## thermal atomic layer deposition of CoSi2 on the Co/Si-terminated (110) surface of CoSi2 by sequential exposure to Co(acac)3, SiCl4 and H2, doses: 10 Pa for 2 s then 100 Pa for 10 s then 100 Pa for 10 s, with 5 s purges, acac: acetylacetonate
a mean-field microkinetic model on rev-vdW-DF2 (worse than guessing on published processes) results
remark: this model missed its lab check; the model has no sink for the precursor's carbon, so any that stays limits growth; some by-products' volatility is assumed; saturation is unsure, as dense layers rebuild the surface; no growth of CoSi2, with solid SiO2 favoured; that may be false, as this functional puts deposition too far uphill
net growth per cycle (GPC) of Co at 400 °C: 0.00 atoms/nm²
net growth per cycle (GPC) of Si at 400 °C: 0.00 atoms/nm²

## thermal ALD of CoSi on Co/Si-terminated CoSi(100) from CoCp2, then Si2H6, doses: 10 Pa for 2 s then 100 Pa for 10 s, with 5 s purges
a mean-field microkinetic model on optB88-vdW//rev-vdW-DF2 (worse than guessing on published processes) results
remark: this model missed its lab check; growth from the precursor alone may be false; the model has no sink for the precursor's carbon, so any that stays limits growth; no growth of CoSi, with solid SiC favoured; that may be false, as this functional puts deposition too far uphill
net growth per cycle (GPC) of Co at 100 °C: 0.00 atoms/nm²
net growth per cycle (GPC) of Si at 100 °C: 0.00 atoms/nm²

## thermal (non-plasma) ALD of cobalt on Co(0001): Co(Me-amd)2 followed by O3, doses: 10 Pa for 2 s then 100 Pa for 10 s, with 5 s purges, Me-amd: N,N'-dimethylacetamidinate
a mean-field microkinetic model on optB88-vdW//rev-vdW-DF2 (worse than guessing on published processes) results
remark: this model missed its lab check; the growth of metal is probably false, as such processes give oxides; the model has no sink for the precursor's carbon, so any that stays limits growth; saturation is unsure, as dense layers rebuild the surface; no growth of Co, with solid Co3O4 favoured; that may be false, as this functional puts deposition too far uphill
net growth per cycle (GPC) of Co at 100 °C: 0.00 atoms/nm²
net growth per cycle (GPC) of Co at 200 °C: 0.00 atoms/nm²